hydroxyl-covered monoclinic HfO2(001) with a bridging OH density of 7.6 × 10¹⁴ cm⁻², F atom (bonded to Hf of the surface) of reacted ClF3 (split into ClF2 (on Hf and O) and F (on Hf)), coverage 0.95 per nm²
functional: r2SCAN ΔSCF on r2SCAN+rVV10 geometries
remark: its lab check passed, but had no case like this; other products may be lower
binding energy Eb of the fluorine 1s level with respect to the vacuum level of the surface without adsorbates (calibrated to one measured line): 688.65 eV